DFT results

Within r2SCAN+SOC, a sheet of MoWSe4 [C2/m] (1 layer) (remark: doubtful: it includes the strain energy of another functional's geometry) is found to have a ΔHf of -0.65 eV atom⁻¹.